alpha-quartz SiO2 (#154), Re_Si, charge -1, spin 2, about C2 symmetry, nucleus: O with 1 Si at 1.57 Å and 1 Re at 1.95 Å, 1.95 Å from the atom with the most spin, mean of 2 alike; PBEsol on HSE06 geometries (remark: the ground state is unsure); isotropic ¹⁷O hyperfine coupling a: -3.95 MHz; axial ¹⁷O hyperfine coupling b (A∥ = a + 2b): 2.49 MHz; quadrupole coupling eQVzz/h of ¹⁷O: -3.72 MHz; net spin on the atom (in its Voronoi cell): 0.199 electrons
hexagonal Ti2AlC (#194), Ru_Ti; optB86b-vdW on r²SCAN geometries (remark: not checked against measurements); solution energy (against bulk Ru and bulk Ti): 1.15 eV
organosilicate glass (SiCOH) in porous form (methyl:Si = 2:3, cell formula Si27C18O45H54), reaction Si-CH3 + NH3 → Si-NH2 + CH4 of one molecule with one Si-CH3 bond, at one 1.84 Å bond picked for a low transition state and for a low product, with the attacked Si bonded to 3 O and 1 C, and the leaving C to 3 H and 1 Si at angles of 111°, 111° and 111° to the bond; r²SCAN on r²SCAN+rVV10 geometries (remark: not checked against measurements; the glass is a bond-switching model); energy of the molecule beside the bond before it reacts (relative to the free gas and the empty glass): -0.23 eV
In-Ga-Zn oxide (amorphous, 1:4:1 metal atomic ratio), O atom (bonded to 3 Ga; 3.80 Å from the defect) at an O vacancy (charge +2; the missing O was bonded to 1 In and 2 Ga; nearest metals Ga at 1.7 Å, Ga at 2.1 Å, In at 2.8 Å, Zn at 3.0 Å and Ga at 3.4 Å); r2SCAN (remark: not checked against measurements; a learned potential made the glass; without the cell's charged background, about 0.2 eV higher per unit of positive charge; with the core hole its sign may differ); initial-state O 1s binding-energy shift (relative to its element's mean in the defect-free film): 0.39 eV; initial-state O 1s binding-energy shift (relative to the same atom without the defect): -0.12 eV
Pt3 cluster on Cu(111), lowest heaped or upright form; r²SCAN+rVV10; shortest Pt-Pt distance within the cluster: 2.47 Å; shortest distance to a surface Cu atom: 2.45 Å; net Bader charge on the cluster: -0.72 e; net Hirshfeld spin moment on the cluster: 1.1 μB; adhesion energy against the free cluster frozen in this shape (positive if bound): 6.41 eV
Σ13 (510)[001] symmetric tilt grain boundary in fluorite NiSi2; PBEsol (remark: not checked against measurements; a lower structure may exist); grain boundary energy: 0.979 J/m²
gas-phase dissociative ionization e⁻ + ZnCpCl → ZnCl⁺ + Cp + 2 e⁻; B2GP-PLYP-D3(BJ)//ωB97X-D3(BJ) (remark: not checked against measurements); thermochemical threshold energy at 0 K: 11.84 eV
interstitial H near the interface of amorphous Al2O3 on β-Ga2O3(-201), 5.3 Å into the amorphous Al2O3 from interface 1, bonded to 1 O at charge +1, bonded to 2 Al at charge -1; TASK (remark: one site in one model; a metastable level in HSE06; the same calculation in HSE06 missed its lab check); transition level above valence band of β-Ga2O3 (0/-1): 1.60 eV
AlN(0001), with NH2 on three in four of the top Al atoms and NH3 on the rest, after adsorbing 6.0 HF per nm², reaction HF(g) → HF(surface, split or whole), 1.00 nm² cell; rev-vdW-DF2//r²SCAN+rVV10 (remark: not checked against measurements; the polar slab has an unscreened field); mean reaction energy (from zero up to this coverage): -1.75 eV; mean reaction energy (from 4.0 per nm² up to this coverage): -1.84 eV
wurtzite AlN with B on 4.17% of the cation sites, (0001) film at +1% biaxial strain, one quasi-random Al46B2N48 cell, uniform polarization reversal through the layered hexagonal structure; r²SCAN+rVV10 (remark: this method missed its lab check; real films switch at far lower fields); intrinsic coercive field from the path's steepest slope (forward): 34.3 MV/cm; intrinsic coercive field from the path's steepest slope (backward): 34.3 MV/cm
polar orthorhombic Hf0.5Zr0.5O2 (space group 29) with cation-site Sm at 18.8% and compensating O vacancies on 4.69% of the O sublattice, stress-free, one quasi-random Hf13Zr13Sm6O61 cell; r2SCAN (remark: not checked against measurements; the polar phase is strongly distorted; a more distorted form of the stress-free polar phase is lower; 4f levels left out); theoretical band gap (counting any defect levels): 4.26 eV
surface reaction Mo(OH)Cl4_ads + H_ads → MoCl4_ads + H2O_ads on Si-terminated Mo3Si(110); r²SCAN+rVV10//rev-vdW-DF2 (remark: the same calculation in rev-vdW-DF2 missed its lab check; only an estimate, as no saddle converged; further bonds break past the saddle); activation barrier from the separately adsorbed reactants: 1.51 eV
m-HfO2, As_O, on the O site with 3 Hf neighbours at a mean 2.08 Å, net spin 0 μB at charge +5 and 1 μB at charge +4, in a metastable form at charge +4; r2SCAN (remark: it has rearranged away from the named sites; one charge is never the lowest (negative U); such energies were too low in their lab check); vertical emission energy if radiative (electron capture at charge +5): 1.60 eV
amorphous indium-zinc oxide (5:1 In:Zn), 102 O atoms, defect-free, quenched sample 1; HSE06 on r²SCAN geometries (remark: such values missed their lab check; a learned potential made the glass); mean size of the quadrupole coupling C_Q of ¹⁷O (over all): 3.19 MHz; mean size of the quadrupole coupling C_Q of ¹⁷O (over the 26 bonded to 3 metals): 5.12 MHz; mean size of the quadrupole coupling C_Q of ¹⁷O (over the 71 bonded to 4 metals): 2.59 MHz; mean size of the quadrupole coupling C_Q of ¹⁷O (over the 5 bonded to 5 metals): 1.65 MHz
OH-terminated 4H-SiC(0001) (one OH per surface Si atom), tricarbonyl(trimethylenemethane)ruthenium adsorbed, 0.98 nm² cell; transition-state theory on ωB97M-V//r²SCAN+rVV10 (remark: not checked against measurements; on the hexagonally stacked one of this polytype's two terraces); log10 of the rate constant of molecular desorption in s⁻¹ (150 °C): 12.0; log10 of the rate constant of molecular desorption in s⁻¹ (250 °C): 12.9
dipolar dissociation (DD) channel e⁻ + CoHF2 → H⁻ + [CoF2]⁺ + e⁻ (gas phase); B2GP-PLYP-D3(BJ)//ωB97X-D3(BJ) (remark: not checked against measurements; spin-contaminated); thermochemical threshold energy at 0 K: 11.72 eV
SiHCl3 adsorbed on Si-terminated PtSi(011) (axes b < a < c); detailed balance with unit sticking on r²SCAN+rVV10//rev-vdW-DF2 (remark: the same calculation in rev-vdW-DF2 missed its lab check on binding energies); log10 of the desorption rate constant in s⁻¹ (200 °C): 12.1; log10 of the desorption rate constant in s⁻¹ (300 °C): 12.6; log10 of the desorption rate constant in s⁻¹ (400 °C): 13.0
bare TiN(100), RuO4 adsorbed on a full inhibitor layer of pyrrole (bound by pyrrole → C4H4N* + ½ H2; 3.9 per nm²), 1.78 nm² cell; r²SCAN+rVV10 (remark: not checked against measurements; the inhibitors move aside, over an unknown barrier); molecular adsorption energy (negative if bound): -5.48 eV
bare Mo(110), reaction [C5H4N]* + Hf(NMe2)4 → NMe2* + [C5H4N]Hf(NMe2)3* (Hf(NMe2)4 = tetrakis(dimethylamido)hafnium) at a full inhibitor layer of pyridine (bound by pyridine → C5H4N* + ½ H2; 4.6 per nm²), 1.54 nm² cell; rev-vdW-DF2//r²SCAN+rVV10 (remark: not checked against measurements; a structure isn't fully relaxed; from a constrained structure, not a true saddle); transition-state energy (relative to the separated reactants): 3.19 eV; activation barrier (from the adsorbed state): 3.78 eV
bare germanium (001) wafer surface, 2×1 reconstructed, reaction BH3(g) → BH2* + H* (dissociative adsorption) at neighbouring atoms of two dimers in one row (bare Ge and bare Ge), 2.56 nm² cell; rev-vdW-DF2//r²SCAN+rVV10 (remark: not checked against measurements); adsorption energy before reaction (negative if bound): -1.18 eV; reaction energy (from the separated reactants to the product): -0.96 eV
a-InGaZnO4 obtained at a quenching rate of 270 K ps⁻¹, Zn atom (bonded to 4 O; 3.94 Å from the defect) at an O vacancy (charge 0; the missing O was bonded to 1 In, 1 Ga and 2 Zn; nearest metals Ga at 1.7 Å, In at 1.8 Å, Zn at 2.5 Å, Zn at 2.6 Å and Ga at 3.4 Å); r2SCAN (remark: such values missed their lab check; a learned potential made the glass); quadrupole coupling C_Q of ⁶⁷Zn: -24.8 MHz; field-gradient asymmetry η: 0.71
C (Fd-3m), Br on C's site, charge +1; PBEsol (remark: from a small supercell, whose images affect the defect strongly; the force constants are rough); on-site force constant of Br (softest direction): 25.2 eV/Å²; on-site force constant of Br (intermediate direction): 35.5 eV/Å²; on-site force constant of Br (stiffest direction): 35.5 eV/Å²
Br in place of one Ir atom 4.4 Å below the Al/Ir-terminated IrAl(110) surface; r²SCAN+rVV10 on rescaled rev-vdW-DF2 geometries (remark: the same calculation in rev-vdW-DF2 missed its lab check on pure metals); substitution energy (Br taken from gaseous HBr minus ½ H2, Ir returned to solid Ir): 6.78 eV
orthorhombic Zr2CuSi4 (#63), r2SCAN structure, axes c < a < b; r²SCAN+SOC + Boltzmann transport with a constant mean free path (remark: the same calculation in r2SCAN missed its lab check; a component's sign depends on the scattering that is assumed; so anisotropic that a polycrystal's value can lie far from the mean); ordinary weak-field Hall coefficient at 295 K (negative if electron-like) (field along a): 8.61 ×10⁻¹⁰ m³/C; ordinary weak-field Hall coefficient at 295 K (negative if electron-like) (field along b): 1.00 ×10⁻¹⁰ m³/C; ordinary weak-field Hall coefficient at 295 K (negative if electron-like) (field along c): 11.2 ×10⁻¹⁰ m³/C; ordinary weak-field Hall coefficient at 295 K (negative if electron-like) (averaged over directions): 6.94 ×10⁻¹⁰ m³/C
amorphous indium-gallium oxide (1:5 In:Ga), O atom (bonded to 1 In and 2 Ga; 3.37 Å from the defect) at an O vacancy (charge +2; the missing O was bonded to 1 In and 2 Ga; nearest metals Ga at 2.0 Å, In at 2.4 Å, Ga at 2.5 Å, Ga at 3.4 Å and Ga at 3.7 Å); r2SCAN (remark: such values missed their lab check; a learned potential made the glass; the structure isn't a minimum in HSE06; includes a lasting rearrangement of the glass); quadrupole coupling C_Q of ¹⁷O: 5.57 MHz; field-gradient asymmetry η: 0.12
perovskite-type SrTiO3, (001) film clamped to the lattice of SrMoO3, space group Ima2, pseudocubic axes a ≤ b; LDA (remark: not checked against measurements); lattice constant a: 3.919 Å; lattice constant b: 3.919 Å; lattice constant c: 3.806 Å; volume per formula unit: 58.45 Å³; mean bond angle at the anions that join octahedra: 168.4 degrees
F-43m SiGe containing 8.7×10²⁰ cm⁻³ of N_Si defects (3.7% of Si sites), ordered alloy, periodic array of neutral dopants, at the undoped r2SCAN lattice, no spin-orbit coupling; LAK on r²SCAN geometries (remark: not checked against measurements); dopant scattering potential for electrons (rms matrix element times cell volume, between states 1.07 Å⁻¹ apart and 0.12 eV from the band edge): 28 eV Å³
gaseous Ni(PH3), name: (phosphine)nickel; binary-encounter-Bethe (BEB) theory on Hartree-Fock orbitals with an ωB97M-V threshold (remark: not checked against measurements; its ionization threshold is unsure; Hartree-Fock's electronic state may differ from DFT's); total electron-impact ionization cross section at 8 eV: 0.244 Å²; total electron-impact ionization cross section at 10 eV: 0.568 Å²; total electron-impact ionization cross section at 12 eV: 1.06 Å²; total electron-impact ionization cross section at 15 eV: 1.97 Å²; total electron-impact ionization cross section at 20 eV: 3.77 Å²; total electron-impact ionization cross section at 30 eV: 6.18 Å²
gas-phase dissociation ZnEt(tBu)⁺ → ZnEt⁺ + tBu; ωB97M-V//ωB97X-D3(BJ) (remark: not checked against measurements); dissociation energy at 0 K: 1.86 eV
gas-phase ion-pair formation e⁻ + Si(O)MeCl → SiOCl⁻ + CH3⁺ + e⁻; CCSD(T)//ωB97X-D3(BJ) (remark: not checked against measurements); thermochemical threshold energy at 0 K: 10.29 eV
wurtzite AlN with 25% Zn and 25% Hf on the cation sublattice, stress-free, one quasi-random Al24Zn12Hf12N48 cell, single domain; r2SCAN (remark: not checked against measurements); elastic constant C11: 282 GPa; elastic constant C12: 138 GPa; elastic constant C13: 124 GPa; elastic constant C33: 200 GPa; elastic constant C44: 86 GPa
TiO2 with a rutile-type crystal structure, (100) film strained 50% of the way to the lattice of RhO2, space group Pnnm, the ideal rutile cell's axes; LDA (remark: the same calculation in r2SCAN+rVV10 missed its lab check; functionals disagree on whether it's polar; r2SCAN+rVV10 missed a lab check of how strain shifts anatase's soft mode; undoped rutile TiO2 comes out much too soft); soft-mode frequency along a: 100 cm-1; soft-mode frequency along b: 109 cm-1; soft-mode frequency along c: 25 cm-1; soft-mode share of the ionic permittivity along a: 0.99; soft-mode share of the ionic permittivity along b: 0.98; soft-mode share of the ionic permittivity along c: 1